Simulation summary

We ran MACE-MPA-0 (machine-learned potential) on In4P3Cl3 [Cm] and found that its formation enthalpy is -0.51 eV atom⁻¹.
When ZrW [Cmmm] is calculated with PBEsol, the DOS near EF (about ±0.2 eV) is 1.244 states/eV per atom and the Fermi-surface average of vF is 5.028 10⁵ m/s.
When CaHfPd4P4 [C2/m] (-1% uniaxial strain along [010]) is calculated with MACE-MPA-0 (machine-learned potential), the elastic strain energy is 0.562 meV per atom and the applied uniaxial stress (σ > 0 for tension) is -1.072 GPa.
We ran PBE on SnSi2 [Imm2] and found that its formation enthalpy is 0.12 eV atom⁻¹.
We ran PBE on Pt3Cd3Sn2 [Pm] (+2% uniaxial strain along [001]) and found that its theoretical band gap is 0.00 eV.
We ran PET-OMAD-S (machine-learned potential) on TlCu4Se3 [P4/mmm] (-1% uniaxial strain along [001]) and found that its volume is 18.5 A^3/atom.
We ran SCAN on Sn3Ge7 [R3m] (remark: doubtful: it includes the strain energy of another functional's geometry) and found that its formation enthalpy is 0.06 eV atom⁻¹.
When CuAu-type InGaP2 (+3% biaxial strain in the (001) plane, other dimensions held) is calculated with PBE, the average nearest-neighbor distance is 2.500 Å, the shortest Ga nearest-neighbour distance is 2.468 Å and the maximum distance from Ga to its first-shell neighbors is 2.468 Å.
We ran revPBE on a sheet of NbTe2 and found that its work function is 4.39 eV.
When Al2NP [R3m] (+1.5% biaxial strain in the (0001) plane) is calculated with LDA (remark: without LO-TO splitting), the ω_max(Γ) is 651 cm-1.
We ran r²SCAN on full-Heusler TaFe2Al [Fm-3m] and found that its Voigt–Reuss–Hill shear modulus is 161.1 GPa, its E_VRH is 394.9 GPa, its C11 is 454.9 GPa, its C12 is 130.7 GPa, its C13 is 133.8 GPa and its C33 is 453.3 GPa.
When SnSiC2 [P3m1] (P3m1 order with 12% unlike pairs) is calculated with r2SCAN+rVV10, the theoretical band gap is 1.18 eV.
When CdMnTe2 [P-3m1] is calculated with LDA, the volume is 24.9 A^3/atom.
We ran r²SCAN on In4PN3 [P-43m] and found that its volume is 17.8 A^3/atom.
When HfSnS4 [P-3m1] (at 2 GPa) is calculated with GLLB-SC, the orientationally averaged effective hole mass (harmonic average) is 0.630 m_e.
When KOsCa2O6 [Fm-3m] is calculated with MACE-MPA-0 (machine-learned potential), the formation enthalpy is -1.73 eV atom⁻¹.
When PdNi [C2/m] is calculated with PBE, the d_min(Pd–any atom) is 2.595 Å.
When TaVN2 [Pmm2] is calculated with PET-OMat-S (machine-learned potential), the Voigt–Reuss–Hill shear modulus is 223.4 GPa, the E_VRH is 547.3 GPa, the VRH Poisson's ratio is 0.225, the longitudinal wave speed cL in a polycrystal is 7.580 km s⁻¹, the transverse wave speed cT in a polycrystalline solid is 4.516 km s⁻¹ and the elastic-constant Debye temperature TD is 694.3 K.
We ran rVV10 on Nb6SiC2N3 [Amm2] (+1.6% uniaxial strain along [001]) and found that its DOS near EF (about ±0.4 eV) is 0.517 states/eV per atom.
When AlBNAs [P3m1] is calculated with LDA, the elastic-constant Debye temperature TD is 715.9 K.
When WNbS3Te [P3m1] is calculated with LDA, the DOS near EF (about ±0.2 eV) is 0.459 states/eV per atom.
We ran PBEsol on PdNiGe [P3m1] (+1.6% biaxial strain in the (0001) plane) (remark: doubtful: it relaxed to a cell whose proportions differ from the given one's by over 8%) and found that its DOS near EF (about ±0.2 eV) is 0.568 states/eV per atom, its elastic strain energy is 3.488 meV per atom and its average in-plane normal stress (+ tensile, − compressive) is 3.248 GPa.
We ran PBE+D3(BJ) on WV2ReS8 [P-6m2] (on the lattice of WMo2ReS8) and found that its DOS near EF (about ±0.4 eV) is 0.597 states/eV per atom.
We ran MACE-MPA-0 (machine-learned potential) on Pt6SnGeSi [P-6] and found that its formation enthalpy is -0.42 eV atom⁻¹.